DFT results

With r2SCAN ΔSCF on r2SCAN+rVV10 geometries, we obtain for a surface Hf atom (bonded to 6 O, and to 2 F of the adsorbate; 1.6 Å below the adsorbate-free surface's top heavy atom) beside reacted F2 (split into 2 × F (on Hf)) on hydroxylated m-HfO$_2$($\bar{1}$11) with 2.3 terminal OH, 2.3 bridging OH and 2.3 H$_2$O per nm² (coverage 0.76 per nm²) (remark: its lab check passed, but had no case like this; its calibration, in a metal, may not carry over; other products may be lower; less sure for a transition metal in a compound) a core-level Hf 4f7/2 binding energy (from the vacuum level of the adsorbate-free surface, calibrated to one measured line) of 21.13 eV.

With PBEsol ΔSCF on r2SCAN+rVV10 geometries, we obtain for a Hf atom (bonded to 11 C and O, and to F of the surface) of intact adsorbed Hf(MeCp)2Me(OMe) on amorphous SiO$_2$ with 4.1 F atoms/nm² (coverage 0.69 per nm²) (remark: its lab check passed, but had no case like this; one small patch, and a learned potential made the glass; the surface is metastable, as it has a lower form; partly dissociated, with a bond stretched by over 18%; its calibration, in a metal, may not carry over; less sure for a transition metal in a compound) a core-level Hf 4f7/2 binding energy (from the vacuum level of the adsorbate-free surface, calibrated to one measured line) of 21.56 eV.